Relaxed structures from a DFT study of NH2NH adsorbed on Mo(321) precovered with 7.2 Cl per nm²

They can include metastable forms and reference structures, such as a clean host or a free molecule. Learned potentials proposed many of the starting structures, and made any amorphous part.

A slab (Cl8H3Mo66N2), relaxed in rev-vdW-DF2 with the first 30 atoms held:
79
Lattice="9.9571 0 0 -1.9914 11.1768 0 0 0 25" pbc="T T F"
Mo 0 0 6
Mo 7.966 1.863 6
Mo 5.974 3.726 6
Mo 3.983 5.588 6
Mo 1.991 7.451 6
Mo 0 9.314 6
Mo 2.987 0.532 6.841
Mo 0.996 2.395 6.841
Mo 8.961 4.258 6.841
Mo 6.97 6.121 6.841
Mo 4.978 7.983 6.841
Mo 2.987 9.846 6.841
Mo 5.974 1.065 7.683
Mo 3.983 2.927 7.683
Mo 1.991 4.79 7.683
Mo 0 6.653 7.683
Mo 7.966 8.516 7.683
Mo 5.974 10.379 7.683
Mo 8.961 1.597 8.525
Mo 6.97 3.46 8.525
Mo 4.978 5.322 8.525
Mo 2.987 7.185 8.525
Mo 0.996 9.048 8.525
Mo -0.996 10.911 8.525
Mo 3.983 0.266 9.366
Mo 1.991 2.129 9.366
Mo 0 3.992 9.366
Mo 7.966 5.854 9.366
Mo 5.974 7.717 9.366
Mo 3.983 9.58 9.366
Mo 6.986 0.807 10.212
Mo 4.999 2.659 10.211
Mo 3.002 4.535 10.238
Mo 1.023 6.382 10.204
Mo -0.982 8.265 10.232
Mo 6.986 10.114 10.179
Mo 0.045 1.303 11.046
Mo 0.019 10.639 11.049
Mo 8.004 3.178 11.063
Mo 6.021 5.03 11.066
Mo 4.032 6.906 11.089
Mo 2.038 8.745 11.054
Mo 2.985 11.169 11.83
Mo 3.008 1.858 11.896
Mo 1.015 3.723 11.881
Mo -0.971 5.585 11.885
Mo 6.993 7.474 11.888
Mo 5.022 9.308 11.919
Mo 7.966 0.463 12.69
Mo 4.005 4.191 12.722
Mo 0.041 7.923 12.711
Mo 5.955 2.318 12.796
Mo 1.967 6.041 12.823
Mo 8.007 9.797 12.832
Mo 1.063 10.372 13.427
Mo 0.936 1.159 13.53
Mo 8.951 2.901 13.452
Mo 6.993 4.896 13.507
Mo 4.992 6.636 13.49
Mo 3.033 8.606 13.498
Mo 3.961 1.544 14.275
Mo -0.01 5.312 14.347
Mo 7.888 7.065 14.327
Mo 3.982 10.837 14.327
Mo 1.937 3.385 14.38
Mo 6.018 9.177 14.431
N 7.957 10.012 14.98
Cl 7.059 3.055 15.134
Cl 3.056 6.781 15.122
N 0.247 0.204 15.452
H -1.354 9.408 15.507
H 9.329 0.57 15.857
Cl 1.712 10.756 15.884
Cl -0.272 7.096 16.054
H 0.954 0.179 16.201
Cl 3.633 3.023 16.175
Cl 0.551 3.951 16.346
Cl 6.418 7.49 16.268
Cl 5.193 10.584 16.404

A slab (Cl8H3Mo66N2), relaxed in rev-vdW-DF2 with the first 30 atoms held:
79
Lattice="9.9571 0 0 -1.9914 11.1768 0 0 0 25" pbc="T T F"
Mo 0 0 6
Mo 7.966 1.863 6
Mo 5.974 3.726 6
Mo 3.983 5.588 6
Mo 1.991 7.451 6
Mo 0 9.314 6
Mo 2.987 0.532 6.841
Mo 0.996 2.395 6.841
Mo 8.961 4.258 6.841
Mo 6.97 6.121 6.841
Mo 4.978 7.983 6.841
Mo 2.987 9.846 6.841
Mo 5.974 1.065 7.683
Mo 3.983 2.927 7.683
Mo 1.991 4.79 7.683
Mo 0 6.653 7.683
Mo 7.966 8.516 7.683
Mo 5.974 10.379 7.683
Mo 8.961 1.597 8.525
Mo 6.97 3.46 8.525
Mo 4.978 5.322 8.525
Mo 2.987 7.185 8.525
Mo 0.996 9.048 8.525
Mo -0.996 10.911 8.525
Mo 3.983 0.266 9.366
Mo 1.991 2.129 9.366
Mo 0 3.992 9.366
Mo 7.966 5.854 9.366
Mo 5.974 7.717 9.366
Mo 3.983 9.58 9.366
Mo 6.995 0.804 10.205
Mo 4.991 2.677 10.231
Mo 2.999 4.521 10.206
Mo 1.014 6.401 10.222
Mo -0.973 8.251 10.207
Mo 6.983 10.118 10.228
Mo 0.033 1.322 11.074
Mo 7.995 3.171 11.096
Mo 5.995 5.051 11.051
Mo 4.028 6.894 11.053
Mo 2.03 8.776 11.067
Mo 0.047 10.622 11.054
Mo -0.973 5.564 11.844
Mo 4.99 0.001 11.899
Mo 3.002 1.886 11.857
Mo 1.007 3.73 11.906
Mo 6.988 7.432 11.892
Mo 4.997 9.337 11.863
Mo 5.964 2.313 12.696
Mo 2.016 6.075 12.697
Mo 7.981 9.769 12.704
Mo 7.943 0.443 12.823
Mo 3.977 4.205 12.809
Mo 0.025 7.909 12.771
Mo 1.015 1.032 13.447
Mo 4.981 6.819 13.487
Mo 3 8.498 13.464
Mo 1.001 10.528 13.505
Mo 8.933 2.981 13.576
Mo 6.971 4.779 13.598
Mo 8.01 7.12 14.243
Mo 2.001 3.461 14.315
Mo -0.095 5.324 14.327
Mo 3.984 10.89 14.348
Mo 3.889 1.563 14.376
Mo 5.928 8.99 14.397
Cl 4.958 5.02 15.134
Cl 1.079 8.691 15.125
Cl 9.145 1.02 15.154
N 7.83 3.734 15.259
H 7.266 3.066 15.807
Cl 1.701 5.307 16.011
Cl 5.63 1.407 16.135
N 8.651 4.56 16.119
Cl 7.512 8.269 16.274
Cl 2.5 2.129 16.356
Cl 4.555 9.546 16.354
H 9.223 3.976 16.75
H 8.079 5.202 16.686

A slab (Cl8H3Mo66N2), relaxed in rev-vdW-DF2 with the first 30 atoms held:
79
Lattice="9.9571 0 0 -1.9914 11.1768 0 0 0 25" pbc="T T F"
Mo 0 0 6
Mo 7.966 1.863 6
Mo 5.974 3.726 6
Mo 3.983 5.588 6
Mo 1.991 7.451 6
Mo 0 9.314 6
Mo 2.987 0.532 6.841
Mo 0.996 2.395 6.841
Mo 8.961 4.258 6.841
Mo 6.97 6.121 6.841
Mo 4.978 7.983 6.841
Mo 2.987 9.846 6.841
Mo 5.974 1.065 7.683
Mo 3.983 2.927 7.683
Mo 1.991 4.79 7.683
Mo 0 6.653 7.683
Mo 7.966 8.516 7.683
Mo 5.974 10.379 7.683
Mo 8.961 1.597 8.525
Mo 6.97 3.46 8.525
Mo 4.978 5.322 8.525
Mo 2.987 7.185 8.525
Mo 0.996 9.048 8.525
Mo -0.996 10.911 8.525
Mo 3.983 0.266 9.366
Mo 1.991 2.129 9.366
Mo 0 3.992 9.366
Mo 7.966 5.854 9.366
Mo 5.974 7.717 9.366
Mo 3.983 9.58 9.366
Mo 6.989 0.795 10.194
Mo 4.989 2.673 10.223
Mo 3.009 4.524 10.207
Mo 1.01 6.392 10.235
Mo -0.971 8.254 10.206
Mo 6.987 10.127 10.228
Mo 0.024 1.319 11.056
Mo 8.01 3.17 11.057
Mo 6.017 5.047 11.07
Mo 4.031 6.892 11.058
Mo 2.033 8.763 11.074
Mo 0.034 10.628 11.078
Mo 2.984 1.87 11.854
Mo 1.008 3.701 11.907
Mo -0.975 5.611 11.861
Mo 6.992 7.45 11.891
Mo 5 9.325 11.861
Mo 3.012 11.166 11.882
Mo 5.991 2.329 12.674
Mo 2.002 6.034 12.709
Mo 7.993 9.781 12.713
Mo 7.944 0.464 12.796
Mo 3.975 4.18 12.801
Mo -0.01 7.909 12.82
Mo 8.96 3.099 13.493
Mo 6.985 4.763 13.469
Mo 4.985 6.792 13.503
Mo 3.005 8.471 13.47
Mo 1.031 10.499 13.479
Mo 1.016 1.002 13.626
Mo 3.956 1.555 14.319
Mo 2.013 3.417 14.348
Mo 7.973 7.184 14.335
Mo 5.91 8.998 14.348
Mo 3.976 10.898 14.338
Mo -0.036 5.268 14.394
Cl 8.776 1.277 15.08
Cl 5.069 4.946 15.122
Cl 1.103 8.668 15.137
N 1.601 0.896 15.924
N 2.549 1.99 15.868
Cl 7.719 8.961 16.05
Cl 5.568 1.417 16.144
Cl 1.658 4.952 16.205
H 2.038 0.036 16.287
Cl 8.527 5.845 16.348
Cl 4.542 9.512 16.334
H 0.806 1.137 16.535
H 2.826 2.287 16.814
